formula & space group & method & formation energy per atom [eV/atom] \\
\hline
monoclinic Ag$_2$PdF$_4$ & P2$_1$/c & DFT (PBEsol) & -1.03 \\
trigonal Co$_3$Ni$_3$Cu$_4$ & P3m1 & HSE06 hybrid DFT & -0.01 \\